First-principles data

crystal & space group & functional & result \\
\hline
L12 TiPt3 & Pm-3m, cubic & DFT (r2SCAN) & average energy of the filled Pt d states -4.20 eV \\
Zn2ZrO4 & R-3m, rhombohedral & DFT (r2SCAN) & calculated Eg^dir 2.81 eV \\